| Compound | Space group | Case | Functional | Remark | Result |
|---|---|---|---|---|---|
| mono-Cl-terminated Si(111), one Cl per top-layer Si | - | etch step Cl2(g) → Cl (held as an anion, near the surface but with no covalent bond to it) + Cl (on its neighbour Si and the site's own Si), with the surface's Si-Si (the named bond) parted (the first reaction of Cl2 near the Si-Si back bond of (*Si)2SiCl2; once the site has reacted with 1 Cl2), lateral cell area of 1.15 nm² | transition-state theory on r2SCAN+rVV10 | this method missed its lab check on barriers; an adsorbed atom starts beneath the surface; another bond may react more easily; includes the strain of a crowded layer | lg(r/s⁻¹) per free surface site at 25 °C, starting from the gas at a pressure of 1 Torr -15.8; lg(r/s⁻¹) per free surface site at 250 °C, starting from the gas at a pressure of 1 Torr -7.9; lg(r/s⁻¹) per free surface site at 600 °C, starting from the gas at a pressure of 1 Torr -3.5; log10 of the rate constant (s⁻¹) from the adsorbed state at 25 °C -9.2; log10 of the rate constant (s⁻¹) from the adsorbed state at 250 °C -0.2 |
| CaPd5 | P6/mmm, No. 191 | - | RPBE | not checked against measurements | ρ₀λ product along a (constant mean free path approximation) 12.7 ×10⁻¹⁶ Ω m²; ρ₀λ product along c (constant mean free path approximation) 6.97 ×10⁻¹⁶ Ω m²; (ρ₀λ)_avg, average over transport directions, constant mean free path 9.96 ×10⁻¹⁶ Ω m² |
| monoclinic hafnium oxide | P2_1/c, No. 14 | C_O–V_O complex, charge -1, spin 1/2, on the O site with 4 Hf at a mean 2.20 Å and the O site with 3 Hf at a mean 2.08 Å, about C1 symmetry, nucleus: O with 4 Hf at 2.10 to 2.26 Å, 2.1 Å from the atom with the most spin | HSE | - | ¹⁷O HFC principal value A_ii (lowest in magnitude) -6.15 MHz; oxygen-17 hyperfine interaction tensor eigenvalue with the middle absolute value -6.35 MHz; ¹⁷O HFC principal value A_ii (greatest in magnitude) -11.2 MHz; core-polarization contribution to the ¹⁷O isotropic hyperfine coupling constant 0.95 MHz |
| SiO2 on the {0001} faces of 4H-SiC | - | Si atom (bonded to 1 F at 1.59 Å and 3 C at 1.86 to 1.89 Å; bonded to the added F; 0.8 Å into the 4H-SiC from the interface at the Si face (0001) of 4H-SiC) at a Si dangling bond (backed by three C) with added F (charge 0; 0.1 Å into the 4H-SiC from the interface at the Si face (0001) of 4H-SiC) in a stack | PBEsol ΔSCF on HSE06 geometries | atoms' shifts narrowly missed their lab check; one small model of the interface; the frozen core made Si's shifts 12% too large in test molecules | Si 2p binding energy shift with respect to the same atom without the defect 0.94 eV; initial-state term of ΔE_B(Si 2p) relative to the same atom in the defect-free model 0.79 eV; final-state component of the Si 2p CLS vs. the same atom in the defect-free cell 0.15 eV |
| Al(C2H5)Br adsorbed on Al-terminated Al3Ti(110) | - | - | rev-vdW-DF2 | - | length of the C–C bond in the adsorbed state 1.54 Å |
| a-Al2O3 (7.2 OH/nm²) | - | C atom (bonded to 3 H and N) of intact adsorbed MeNH2, 0.90 nm⁻² coverage | r2SCAN on r2SCAN+rVV10 geometries | one small patch, and a learned potential made the glass; the surface is metastable, as it has a lower form | ground-state q_Bader(C) 0.28 e; Bader charge on core-ionised C, counting the hole's positive charge -0.78 e; number of electrons gained by the adsorbate on core-hole formation from Bader analysis, which overestimates the charge transfer 0.10 |
| the aqueous cleavage of the Si-Si bond of SiH2(OH)-Si(SiH3)2GeH3 (a cluster model of SiGe) by HF2⁻ | - | 3 further explicit waters, etchant at 1 mol/L, an alternative to the lowest path found, associative path | LC-ωPBE-D3(BJ)/SMD//B3LYP-D4 | this method missed its lab check; rough, as a constrained structure stands in for a saddle | Gibbs free energy of activation ΔG‡ at 25 °C for the greatest climb from the reactants or any previously reached minimum 82.7 kJ mol⁻¹ |
| amorphous InGaZnO4 | - | Ga atom (bonded to 4 O; 3.26 Å from the defect) at an O vacancy holding one H (charge +1; as H on metal; the missing O was bonded to 3 In and 1 Ga; nearest metals In at 1.9 Å, In at 2.1 Å, Ga at 2.4 Å, In at 2.4 Å and Ga at 3.3 Å) | HSE06 on r2SCAN geometries | such values missed their lab check; a learned potential made the glass; includes a lasting rearrangement of the glass | ⁷¹Ga C_Q 20.4 MHz |
| SiOCH, modeled as methylated amorphous SiO2 with 2.8 Si-CH3 and 1.4 OH per nm² | - | CF3COOH adsorbed, lateral cell area: 1.45 nm² | rev-vdW-DF2//r2SCAN+rVV10 | not checked against measurements; one patch of a glass that a learned potential made; the slab may have a lower form | molecular adsorption energy, E(surface + molecule) − E(surface) − E(molecule) -0.76 eV |
| 3R-molybdenum disulfide | R3m, No. 160 | B_S defect, site 3a, first coordination shell 3 × Mo, average site–Mo distance 2.40 Å | HSE | - | most positive stable charge 0.00 e; lower end of the stable charge-state range -1 e |
| cleavage of oxygen from surface-bound HCO, with CH and O both staying adsorbed, on C54-TiSi2(111) terminated by silicon | - | - | r2SCAN+rVV10//rev-vdW-DF2 | the same calculation in rev-vdW-DF2 missed its lab check; the surface itself rearranges; no saddle, as the path falls straight to the products | E_a along the proposed path (from the adsorbed reactant) 0.37 eV |
| gas-phase dissociative electron attachment e⁻ + TeMeBr → TeBr + CH3⁻ | - | - | PBE0-D3(BJ)//ωB97X-D3(BJ) | not checked against measurements | thermodynamic threshold (T = 0 K) 2.25 eV |
| elementary step CH2NC(CH3)NC* + * → CHNC(CH3)NC* + H* on Ir(111) | - | - | optB88-vdW//rev-vdW-DF2 | not checked against measurements | reaction energy with each species adsorbed separately -0.10 eV |
| reactant complex (RC) for the abstraction SiH4(g) + O(g) → SiH3(g) + OH(g) | - | S = 1 | ωB97X-D3(BJ) | - | entropy minus the summed entropies of the isolated reactants, all at 1 bar and 298 K -68.6 J/(mol K); Hirshfeld group charge Q of the atoms originating from the first reactant -0.05 e; net unpaired spin population on the atoms from the first reactant 0.01 |
| atomic Si on the ferromagnetic Co(0001) surface | - | Si coverage 2.1 atoms/nm², lowest-energy site | r2SCAN+rVV10 on rescaled rev-vdW-DF2 geometries | the same calculation in rev-vdW-DF2 missed its lab check on pure metals | adsorption energy (Si taken from solid Si, negative if exothermic) -0.02 eV |
| non-crystalline Si3N4 with 4.3 surface NH2 and 4.3 surface NH per square nanometer | - | Si2H6 adsorbed, lateral cell area: 1.16 nm² | r2SCAN+rVV10 | one patch of a glass that a learned potential made; the slab has a lower form | change in the cell's dipole moment on adsorption (positive if its positive end points outward) -0.13 e Å; shift in the adsorption energy due to zero-point vibrations 0.05 eV; harmonic-limit adsorption entropy at 250 °C, 1 bar -146 J/(mol K) |